{"formula": "Ir7Ga", "sg": "Fm-3m", "xc": "DFT-HSE06", "remark": "doubtful", "average DOS within approximately ±0.2 eV of the Fermi level [states/eV per atom]": 0.712}